Simulation summary

crystal & space group & case & method & result \\
\hline
Ru3Co2Ga5 & R-3m & -1.5% biaxial strain in the (0001) plane & GGA-PBE & energy relative to the unstrained cell 6.758 meV/atom; mean in-plane stress, positive in tension -5.147 GPa \\
CdSe2Zn & R3m, No. 160 & +3% biaxial strain in the (0001) plane & GGA-PBEsol & energy relative to the unstrained cell 12.71 meV/atom; mean in-plane stress, positive in tension 2.776 GPa \\
alpha-LiFeO2-type lithium indium oxide & - & +1.2% biaxial strain in the (001) plane & PET-OMAD-S (machine-learned potential) & energy relative to the unstrained cell 2.235 meV/atom; mean in-plane stress, positive in tension 2.613 GPa \\
vacancy-ordered double perovskite potassium hexachlorostannate & Fm-3m, No. 225 & +1% uniaxial strain along [111] & GGA-PBEsol & energy relative to the unstrained cell 0.097 meV/atom; uniaxial stress, positive in tension 0.224 GPa \\
Co3Pt2Cu3 & P4mm & +5.4% shear strain between [001] and [110] & EAM (force field) & energy relative to the unstrained cell 9.075 meV/atom; shear stress 4.567 GPa \\
F2HIn & P4/mmm, No. 123 & -2.4% biaxial strain in the (001) plane, other dimensions held & PET-OMAD-S+D3(BJ) (machine-learned potential) & energy relative to the unstrained cell 16.53 meV/atom; mean in-plane stress, positive in tension -7.290 GPa \\
AlGa2P3 & I-4m2, No. 119 & -1.6% biaxial strain in the (001) plane & PET-MAD-S 1.6 (machine-learned potential) & energy relative to the unstrained cell 4.237 meV/atom; mean in-plane stress, positive in tension -2.129 GPa \\
MoS4W & P-6m2, No. 187 & -1% uniaxial strain along [11-20] & PET-OMAD-S+D3(BJ) (machine-learned potential) & energy relative to the unstrained cell 1.170 meV/atom; uniaxial stress, positive in tension -2.347 GPa \\